We ran PET-MAD-S 1.6 (machine-learned potential) on WY6O12 [R-3, no. 148] (+3% biaxial strain in the (11-20) plane) and found that its total energy per atom referenced to zero strain is 17.73 meV atom⁻¹ and its mean in-plane stress (negative in compression) is 6.736 GPa.